{"formula": "monoclinic zirconia", "case": "substitutional iridium impurity at the zirconium site, total spin moment of 2 μB in the +1 charge state and 1 μB in the 0 charge state", "xc": "HSE06", "remark": "the spin is unsure; the host also self-traps holes; such energies were too low in their lab check", "vertical optical emission energy, defect to valence band, charge 0 before capture [eV]": 0.92, "vertical hole photoionization energy of the defect in charge state +1 [eV]": 2.61}
{"formula": "dissociation of CH₂N* into HCN* and H* on the Al-terminated θ-CuAl₂(001) surface precovered with 8.2 N atoms/nm²", "case": "periodic surface cell of 1.46 square nanometres", "xc": "harmonic transition-state theory on rev-vdW-DF2", "remark": "this method missed its lab check on clean surfaces' barriers; the surface itself rearranges; the layer rearranges into a higher form than its reference, and a lower one may exist; the layer has a lower arrangement that the search missed; the search may have missed a lower arrangement of the layer; may include a further rebuilding of the surface", "log10 k_fwd (s⁻¹) at 200 °C": 3.3, "log10 k_fwd (s⁻¹) at 300 °C": 5.0, "log10 k_fwd (s⁻¹) at 400 °C": 6.2}
{"formula": "zinc-blende GaP", "sg": "F-43m", "case": "Se migration by the vacancy mechanism, path: the lowest for long-range travel, on P's site, paired with a vacancy of P, charge -2", "xc": "PBEsol", "remark": "a rival form or path lies close; not checked against measurements", "lowest eigenvalue of the saddle-point elastic dipole tensor relative to the orientation-averaged ground state (positive for lattice expansion) [eV]": -17.8, "middle principal value of the elastic dipole difference between the transition state and the orientational average of the ground state, positive for expansion [eV]": 7.9, "ΔP_max, largest principal elastic dipole of the transition state after subtracting the orientation-averaged ground-state dipole (positive for dilatation of the crystal) [eV]": 9.5}
{"formula": "gaseous Mg(EtCp)(OH)", "case": "name: (ethylcyclopentadienyl)(hydroxo)magnesium", "xc": "ωB97M-V without VV10//ωB97X-D3(BJ)", "μ_tot [D]": 0.91}
{"formula": "amorphous In-Zn-O with In:Zn = 1:3", "case": "O atom (bonded to 1 In and 3 Zn; 2.62 Å from the defect) at an O vacancy holding one H (charge +1; as H on metal; the missing O was bonded to 1 In and 3 Zn; nearest metals In at 1.8 Å, Zn at 2.1 Å, Zn at 2.2 Å, Zn at 2.2 Å and In at 3.3 Å)", "xc": "r²SCAN", "remark": "not checked against measurements; a learned potential made the glass; without the cell's charged background, about 0.2 eV higher per unit of positive charge; with the core hole its sign may differ", "initial-state oxygen 1s core-electron binding energy minus its mean value in the film without defects [eV]": 0.00, "O 1s binding energy shift without final-state effects, relative to the same atom in the absence of the defect [eV]": -0.43}
{"formula": "Rh(111) with no preadsorbed species", "case": "band of the symmetric Rh-C stretch of CH3 bonded to three Rh (one mode per cell) at the reacting site after the step InMe3 → InMe2* + Me*, slab model with a cell area of 1.0 nm²", "xc": "PBEsol", "remark": "not checked against measurements; the product may have lower forms", "infrared intensity I⊥ (per cell, field perpendicular to the surface plane) [km/mol]": 0.1}
{"formula": "hydroxylated monoclinic HfO2(001), with 7.6 bridging OH per nm²", "case": "surface O atom (bonded to 2 Hf, and to Hf of the adsorbate; 0.5 Å below the adsorbate-free surface's top heavy atom; one of 3 alike) beside the adsorbed product of the step O-H* + O-HfCl3* → (O)2HfCl2* + HCl (earlier: HfCl4 binds at O-H and loses Cl as HCl), coverage 0.95 per nm²", "xc": "r²SCAN on r²SCAN+rVV10 geometries", "remark": "the product may have lower forms", "ground-state partial charge on O from Bader analysis [e]": -1.30, "Bader charge of O with the core hole (hole charge included) [e]": -0.79, "spread of the O 1s initial-state shifts across like atoms (highest minus lowest) [eV]": 0.51}
{"formula": "rhombohedral YOF", "sg": "R-3m", "case": "Cd on Y's site", "xc": "DD-RSH-CAM", "remark": "the host's gap may be too wide; this method missed its lab check", "charge-state transition level (1+/1-) referenced to the VBM [eV]": 2.69, "charge-state transition level (1+/1-) under the CBM [eV]": 5.84}
{"formula": "4H-SiC", "sg": "P63mc", "case": "interstitial Au, 4H polytype, charge +1, on the Si site with 4 C at 1.89 to 1.90 Å, atom: C with 3 Si at 1.80 to 1.82 Å and 1 Au at 2.05 Å, 2.1 Å from the defect", "xc": "r²SCAN ΔSCF", "remark": "such values missed their lab check", "C 1s binding energy shift with respect to the corresponding site in the pristine bulk [eV]": -0.61, "ΔEB(C 1s) relative to the perfect-crystal C site average [eV]": -0.58, "initial-state contribution to the C 1s core-level shift relative to the same site in the perfect crystal [eV]": -0.45, "ΔEB(C 1s) due to final-state effects (vs. the same site in the pristine host) [eV]": -0.16}
{"formula": "β-gallium oxide", "case": "vacancy on the gallium sublattice neighboring a substitutional indium impurity at the gallium site, charge -2, spin 1/2, on the Ga site with 4 O at a mean 1.84 Å and the Ga site with 6 O at a mean 2.00 Å, about Cs symmetry, nucleus: Ga with 4 O at 1.83 to 1.87 Å, 3.23 Å from the atom with the most spin, mean of 2 alike", "xc": "HSE06", "e²qQ/h for ⁶⁹Ga [MHz]": 15.2, "asymmetry of the EFG tensor": 0.34, "local spin population from Voronoi analysis [electrons]": -0.001}
{"formula": "solid Si3O2Cl8 (SMILES Cl[Si](Cl)(Cl)O[Si](Cl)(Cl)O[Si](Cl)(Cl)Cl)", "case": "molecular solid, space group: Pnma, formula units per primitive cell: 4", "xc": "rev-vdW-DF2", "remark": "this method missed its lab check on differences between like compounds; melting and decomposition are ignored; this functional's sublimation energies depend on the pseudopotentials", "log10 VP (Pa, 0 °C)": -0.8}
{"formula": "non-crystalline In–Ga–Zn oxide with [In]:[Ga]:[Zn] = 10:1:1", "case": "O atom (bonded to 3 In and 1 Zn at 2.09 to 2.27 Å), sample 7, generated by quenching, no defect introduced", "xc": "HSE06 on r²SCAN geometries", "remark": "such values missed their lab check; a learned potential made the glass", "¹⁷O QCC (C_Q) [MHz]": -3.39}